First-principles data

| compound | symmetry | theory | result |
|---|---|---|---|
| orthorhombic ScGaTe3 | Cmc2_1 | r²SCAN+rVV10 | volume 31.1 Å^3/atom |
| monoclinic Tl4SiS4 | Cc | DFT (r2SCAN) | formation enthalpy -0.64 eV per atom |